Computed values

amorphous HfO2 on monolayer WSe2, Se atom (bonded to 3 W at 2.49 to 2.50 Å; 3.5 Å from the defect's centre; 1.4 Å into the monolayer WSe2 from the other interface) at a Se vacancy (charge 0; 1.6 Å into the monolayer WSe2 from the interface) in a stack by PBEsol ΔSCF on HSE06+D3(BJ) geometries (remark: atoms' shifts narrowly missed their lab check; one small model of the interface) -> Se 3d core-level shift from the average line within undefected single-layer WSe₂ -0.13 eV, initial-state part of the Se 3d shift (relative to the mean line inside the monolayer WSe2 without the defect) -0.13 eV, final-state (screening) part of the Se 3d shift (relative to the mean line inside the monolayer WSe2 without the defect) 0.00 eV
Ge- and Ti-codoped o-Hf₀.₅Zr₀.₅O₂ (Pca2₁), Ge at 3.12% and Ti at 3.12% of the cation sublattice, zero stress, one Hf₁₅Zr₁₅GeTiO₆₄ SQS supercell, coherent switching, oxygen moving across the cation planes, Pbcm pathway by r2SCAN+rVV10 (remark: not checked against measurements) -> polarization reversal barrier 145.3 meV per formula unit, E_reversed − E_initial (dopants fixed in place) 0.0 meV per formula unit, Psp (half the switching charge along c) 72.7 μC/cm2